junction between Ge$_{0.875}$Sn$_{0.125}$ and Si$_{0.0625}$Ge$_{0.84375}$Sn$_{0.09375}$, strained to Si$_{0.25}$Ge$_{0.75}$ (001); HSE06+SOC; electron barrier from the first layer into the second: 0.0532 eV; hole barrier from the first layer into the second: 0.0883 eV; calculated second layer's gap: 0.481 eV
CdS0.4375Te0.5625/Hg0.6875Cd0.3125Se0.8125Te0.1875 on Hg0.4375Zn0.5625Te(110); HSE06+SOC; electron barrier from the first layer into the second: -1.00 eV; hole barrier from the first layer into the second: -0.146 eV; calculated first layer's gap: 1.21 eV; calculated second layer's gap: 0.0637 eV
AlSb/Al0.625Ga0.375Sb on InAs(001); HSE06+SOC; electron barrier from the first layer into the second: 0.0364 eV; hole barrier from the first layer into the second: -0.174 eV; calculated first layer's gap: 1.42 eV; calculated second layer's gap: 1.28 eV
junction between GaSb and In$_{0.5}$Al$_{0.5}$As$_{0.8125}$Sb$_{0.1875}$, strained to GaSb (001); HSE06+SOC; electron barrier from the first layer into the second: -0.287 eV; hole barrier from the first layer into the second: 0.592 eV; calculated first layer's gap: 0.589 eV; calculated second layer's gap: 0.895 eV